Computed values

Q: What does optB88-vdW give for a gallium substitutional on aluminum (site 1 of 3) in In3Al3NP5 (space group P3m1, No. 156) (substitution level 1/9) (remark: doubtful: it includes the strain energy of another functional's geometry)?
A: The ΔE_sub is 0.71 eV.

Task: estimate the DFT-LDA result for a tin substitutional on phosphorus in RbAlPH (space group P63mc, No. 186) (substitution level 1/18) (remark: doubtful: it includes the strain energy of another functional's geometry).
Answer: ΔE_sub 2.56 eV

Q: What does GGA-PBEsol give for a chlorine substitutional on fluorine (2-fold site) in Zn2SiF8 (space group C2/m, No. 12) (substitution level 1/24)?
A: The ΔE_sub is 2.45 eV.

Q: What does r²SCAN+rVV10 give for a ruthenium substitutional on molybdenum in A15 Mo3Al (substitution level 1/24)?
A: The ΔE_sub is 0.12 eV.

Q: What does GGA-PBEsol give for a selenium substitutional on germanium (6-fold site) in CaGe2O5 (space group Pbam, No. 55) (substitution level 1/8)?
A: The ΔE_sub is 3.99 eV.

Q: What does r²SCAN+rVV10 give for an iron substitutional on tungsten in WTi2VC4 (space group R-3m, No. 166) (substitution level 1/4)?
A: The ΔE_sub is 1.69 eV.

Task: estimate the GGA-PBEsol result for Ge substituting for Al in Nb4AlC2 (space group Cmcm) (1 in 4) (remark: doubtful: it relaxed to a cell whose proportions differ from the given one's by over 8%).
Answer: ΔE_sub -0.63 eV

Q: What does r2SCAN meta-GGA give for a platinum substitutional on gold (next to 10 Ag and 2 Au) in Au3Ag7 (space group P-1, No. 2) (substitution level 1/9)?
A: The ΔE_sub is 0.10 eV.

Q: What does PET-OMAD-S (machine-learned potential) give for a niobium substitutional on titanium (site 1 of 3) in Ti5RuFe4 (space group P4/mmm, No. 123) (substitution level 1/20)?
A: The ΔE_sub is 0.85 eV.

Q: What does PET-OMat-S (machine-learned potential) give for a zirconium substitutional on niobium in NbFeNi2 (space group I4/mmm, No. 139) (substitution level 1/9)?
A: The ΔE_sub is -0.34 eV.

Q: What does GGA-PBEsol give for a lead substitutional on indium (site 6 of 6) in In6P2AsSb3 (space group Pmm2, No. 25) (substitution level 1/12)?
A: The ΔE_sub is 1.03 eV.

Task: estimate the HSE06 hybrid DFT result for Zr substituting for Hf in HfV2O7 (space group Pa-3) (1 in 4) (remark: doubtful: it includes the strain energy of another functional's geometry).
Answer: ΔE_sub 0.17 eV

Q: What does r2SCAN meta-GGA give for an antimony substitutional on tin in ZrPt6Sn (space group P4/mmm, No. 123) (substitution level 1/4)?
A: The ΔE_sub is 1.08 eV.

Task: estimate the SOGGA result for a phosphorus substitutional on nitrogen (site 1 of 4) in GaAl2N3 (space group C2/m, No. 12) (substitution level 1/18) (remark: doubtful: it includes the strain energy of another functional's geometry).
Answer: ΔE_sub 5.04 eV

Task: estimate the HSE06 hybrid DFT result for a zinc substitutional on iridium in Y3Ir2AgIn3 (space group P31m, No. 157) (substitution level 1/6) (remark: doubtful: it includes the strain energy of another functional's geometry).
Answer: ΔE_sub 0.38 eV

Q: What does PET-OMat-S (machine-learned potential) give for a molybdenum substitutional on manganese (next to 4 Co and 4 Mn) in inverse Heusler Mn2CoGa (substitution level 1/16)?
A: The ΔE_sub is 0.20 eV.

Q: What does HSE06 hybrid DFT give for a cobalt substitutional on rhodium in CaYRh4Ge4 (space group Cmmm, No. 65) (substitution level 1/12)?
A: The ΔE_sub is 1.75 eV.

Task: estimate the BEEF-vdW result for a zinc substitutional on platinum in Ru3PtPd2Si3 (space group Pm, No. 6) (substitution level 1/4) (remark: doubtful: it includes the strain energy of another functional's geometry).
Answer: ΔE_sub 0.98 eV

Task: estimate the PET-OMat-S (machine-learned potential) result for a rhenium substitutional on tungsten (next to 1 S and 5 Se) in TaW3S3Se5 (space group P1, No. 1) (substitution level 1/6) (remark: doubtful: it includes the strain energy of another functional's geometry).
Answer: ΔE_sub 1.10 eV

Task: estimate the rVV10 result for an aluminum substitutional on tin (site 1 of 2) in HfSn2Pt2S10 (space group P3m1, No. 156) (substitution level 1/6).
Answer: ΔE_sub -1.10 eV

Task: estimate the r2SCAN meta-GGA result for an iron substitutional on manganese in Mg3MnO4 (space group Cmmm, No. 65) (substitution level 1/8).
Answer: ΔE_sub 1.35 eV

Q: What does DFT-LDA give for In substituting for Al in Al (space group I4/mmm) (1 in 36) (remark: doubtful: it includes the strain energy of another functional's geometry)?
A: The ΔE_sub is 0.62 eV.

Task: estimate the GGA-PBEsol result for a zinc substitutional on iron in FeCo3Ga2 (space group P4/mmm, No. 123) (substitution level 1/4).
Answer: ΔE_sub -0.03 eV

Task: estimate the r²SCAN+rVV10+SOC result for a silver substitutional on titanium in delta′-Ti2N (space group I41/amd, No. 141) (substitution level 1/20) (remark: doubtful: it includes the strain energy of another functional's geometry).
Answer: ΔE_sub 3.79 eV